Calculations on tetragonal NaLaHfO4 (space group #129) with r²SCAN+D3(BJ) (remark: doubtful) yield a hole effective mass (harmonic mean over directions) of 6.718 m₀.
Calculations on rhombohedral Sb2S2Te (space group #160) with vdW-DF2 (remark: doubtful) yield a hole effective mass (harmonic mean over directions) of 0.413 m₀.
With MS-PBEl, we obtain for ScGa4N5 (space group I-4m2) a hole effective mass (harmonic mean over directions) of 0.736 m₀.
With DFT-PBEsol, we obtain for rhombohedral In3Se2SF3 (space group #155) a hole effective mass (harmonic mean over directions) of 0.995 m₀.
Calculations on rhombohedral CaCd2ZnS4 (space group #160) with SCAN+rVV10 (remark: doubtful: the cell isn't fully relaxed) yield a hole effective mass (harmonic mean over directions) of 0.640 m₀.
With TM, we obtain for trigonal ordered Cd0.25Hg0.25Zn0.5Se (space group #156) a hole effective mass (harmonic mean over directions) of 0.163 m₀.
With mTASK, we obtain for ZnGa2ZrN4 (space group I-4) (remark: doubtful) a hole effective mass (harmonic mean over directions) of 1.031 m₀.
Calculations on hexagonal YTeH (space group #194) with DFT-r2SCAN yield a hole effective mass (harmonic mean over directions) of 0.259 m₀.
With DFT-PBEsol, we obtain for rhombohedral In2C3N6 (space group #155) a hole effective mass (harmonic mean over directions) of 1.600 m₀, a G_Hill of 27.70 GPa, an E_Hill of 75.51 GPa, a C11 of 100.9 GPa, a C12 of 53.60 GPa and a C13 of 82.77 GPa.
Calculations on rhombohedral Na2B2ZrO6 (space group #166) with mBJ (remark: doubtful) yield a hole effective mass (harmonic mean over directions) of 2.181 m₀.
Calculations on BaPtF (space group R-3m) with DFT-r2SCAN (remark: doubtful) yield a hole effective mass (harmonic mean over directions) of 0.801 m₀.
With DFT-r2SCAN, we obtain for orthorhombic In2Al2P3Bi (space group #38) a hole effective mass (harmonic mean over directions) of 0.151 m₀.